Calculated properties

[DFT-r2SCAN] Al₆AuEu (P4/mmm, no. 123): field gradient Vzz (Eu) = 6.76 ×10²¹ V/m², field gradient's asymmetry (Eu) = 0.00, quadrupole coupling size (Eu) = 148 MHz, highest NQR line (Eu) = 44.3 MHz